Crystal  Theory  Remark  Reaction energy (each species adsorbed separately) [eV]
the reaction CH3CCHC* → CH2CCHC* + H* on Ru(10-11)  rev-vdW-DF2  not checked against measurements  -0.27